Calculated properties

[PBEsol] CuAlSSe (C2/m): volume = 18 Å³ per atom
[PET-OMat-S (machine-learned potential)] Ni2MnTa (P4/mmm): lowest optical phonon at the zone centre (negative if imaginary) = 149.9 cm⁻¹
[rMS-RPBEl] Zr6Hf2ON (P4/mmm), P4/mmm site ordering, fraction of unlike pairs = 33% (remark: doubtful: it includes the strain energy of another functional's geometry): energy relative to the Fm-3m order = 4.244 meV/atom
[r²SCAN] Fe3Ti5 (Cmmm): lowest optical phonon at the zone centre (negative if imaginary) = 141.8 cm⁻¹
[r²SCAN+rVV10] Al3InSTe5 (Cm), at 1.5 GPa: hole mass (harmonic mean over directions) = 0.740 m_e
[r²SCAN] Ni3W (P63/mmc), +3.6% biaxial (11-20) strain at constant perpendicular cell length: mean distance to the nearest neighbour = 2.507 Å, shortest distance from Ni to its first shell of neighbours = 2.495 Å, longest distance from Ni to its first shell of neighbours = 2.669 Å
[PET-OMAD-S (machine-learned potential)] NbPtAl (P-62m): volume = 16 Å³ per atom
[rev-vdW-DF2] ZrLaNO2 (I212121): hole mass (harmonic mean over directions) = 1.217 m_e
[MACE-MPA-0 (machine-learned potential)] GdOH (R-3m): elastic constant C44 = 59.95 GPa, Poisson's ratio (Hill average) = 0.283, longitudinal speed of sound in a polycrystal = 5.066 km/s, transverse speed of sound in a polycrystal = 2.788 km/s, elastic Debye temperature = 390.1 K
[PET-OMat-S (machine-learned potential)] Fe4CrV (F-43m): energy of formation = 0.1 eV per atom
[r²SCAN] MoV3C4 (P4/mmm): energy of formation = -0.4 eV per atom
[AM05] Hg2SnPb3Te6 (P3m1): energy of formation = -0.3 eV per atom
[HSE06] InAu2 (P63/mmc): calculated band gap = 0.0 eV
[HSE06] GaAuS2 (I-42d), keeping the AgGaS2 lattice: calculated smallest direct gap = 1.001 eV, hole mass (harmonic mean over directions) = 0.384 m_e
[PBEsol] HfVN2 (Pmmn) (remark: not the ground state; doubtful): density of states within about 0.2 eV of the Fermi level = 0.614 states/eV per atom
[HSE06] barium hexafluorostannate (BaSnF6) (Fm-3m), (111) plane strained biaxially by +1.6%: volume = 24 Å³ per atom
[GAM] pyrochlore indium disilicate, (001) plane strained biaxially by +2%: mean electron mass = 0.26 electron masses
[PBEsol] Nb6W5Ni (Immm): bulk modulus = 239 GPa
[GW (G0W0@PBE)] LaYScAlO6 (R3), -1.5% uniaxial strain along [11-20]: calculated band gap = 6.4 eV
[RPA@r²SCAN] Nb3MoC2N2 (P3m1): energy of formation = -0.7 eV per atom
[r²SCAN+D3(BJ)] WTiSSe3 (C2/m), at 2 GPa: lattice constant a = 25.47 Å, lattice constant b = 3.295 Å, lattice constant c = 5.794 Å, density = 7.007 g/cm³, mean distance to the nearest neighbour = 2.476 Å, shortest distance from S to its first shell of neighbours = 2.409 Å
[EAM (force field)] Ni2PtCo3 (P2/m), uniaxial strain ∥ [010]: +0.75%: energy relative to the unstrained cell = 0.305 meV/atom, uniaxial stress, positive in tension = 1.143 GPa
[PET-OMat-S (machine-learned potential)] RuTiSrBaO6 (F-43m), uniaxial strain ∥ [111]: +1.5%: volume = 13 Å³ per atom
[r²SCAN] Mg2SnCdO4 (Pmm2): volume = 17 Å³ per atom
[PBEsol+DMFT] Ti2AlN (P63/mmc), -0.75% biaxial strain in the (11-20) plane: calculated band gap = 0.0 eV [observed: unstrained Ti2AlN (MAX phase, P63/mmc): band gap = 0 eV (a metal, no gap)]
[HSE06] MoHfTi2C4 (C2/m), +1.5% biaxial (001) strain at constant perpendicular cell length: calculated band gap = 0.0 eV
[v2-sregTM] SnFe5 (P-3m1), (0001) plane strained biaxially by -3%: density of states within about 0.2 eV of the Fermi level = 0.657 states/eV per atom, spin polarisation near the Fermi level = -29.79 %, largest spin moment on one atom = 2.411 μB
[vdW-DF-cx] GaOsO4 (P21/c), (100) plane strained biaxially by +0.5%: density of states within about 0.4 eV of the Fermi level = 0.553 states/eV per atom
[PBEsol] SrCo2Ga5 (Immm): bulk modulus = 75 GPa
[TPSS] NiFeF6 (R-3) (remark: doubtful: it includes the strain energy of another functional's geometry): energy of formation = -1.8 eV per atom
[r²SCAN] PuIn3 (P4/mmm) (remark: not the ground state): volume = 25 Å³ per atom
[PET-OMAD-S (machine-learned potential)] SnGeSe2 (Imma): energy relative to the R-3m order = 11.53 meV/atom